{"formula": "OH-terminated α-cristobalite SiO₂(101) with 4.9 OH nm⁻² as single silanols", "case": "reaction O-Ta(OEt)4* + H2O → O-Ta(OH)(OEt)3* + EtOH (co-reactant's ligand exchange; following O-H* + Ta(OEt)5 → O-Ta(OEt)4* + EtOH; the grafted Ta is bonded to one O and one OH of the surface), cell area 1.63 nm²", "xc": "transition-state theory on HSE06-D3(BJ)//r2SCAN+rVV10", "remark": "r2SCAN+rVV10 missed its lab check on barriers; the products lie above the transition state", "log10 of the first-order rate constant in s⁻¹ for barrier crossing from the adsorbed state at 100 °C": 9.8, "log10 of the first-order rate constant in s⁻¹ for barrier crossing from the adsorbed state at 200 °C": 10.3, "log10 of the first-order rate constant in s⁻¹ for barrier crossing from the adsorbed state at 300 °C": 10.6, "log10 of the first-order rate constant in s⁻¹ for barrier crossing from the adsorbed state at 400 °C": 10.9}
{"formula": "amorphous In-Zn-O with In:Zn = 1:5", "case": "Zn atom (with a share of the trapped electrons; neighbours O at 1.97, 2.04 and 2.16 Å; nearest metal In at 2.61 Å; 3.68 Å from the defect) at an O vacancy holding one H (charge -1; as H on metal; the missing O was bonded to 2 In and 2 Zn; nearest metals Zn at 1.8 Å, In at 2.3 Å, In at 2.4 Å, Zn at 2.7 Å and Zn at 3.6 Å)", "xc": "r2SCAN ΔSCF", "remark": "not checked against measurements; a learned potential made the glass; it may ionize in a larger cell; metals trap two of the electrons, and in HSE06 such forms are almost never as stable as charge +1; without the cell's charged background, about 0.2 eV higher per unit of positive charge", "Zn 2p core-level binding energy shift relative to the Zn average in the defect-free film [eV]": 0.03}